DFT results

Q: What does r2SCAN give for MgCrN$_2$ in R$\bar{3}$m?
A: The ΔE (chalcopyrite − this phase) is 54 meV/atom.